formula, symmetry, system, method, result
Sc₂CoAs(110) surface, No. 38, 7.8 Å thick layer, HSE06, theoretical bandgap energy 0.30 eV
chi-WCo₃, -, "In_W defect, substitution level 1/6", PBEsol+DMFT, maximum dynamically screened moment of a d shell in the paramagnetic state 0.240 Bohr magnetons; instantaneous d-shell moment (maximum over sites) 1.462 Bohr magnetons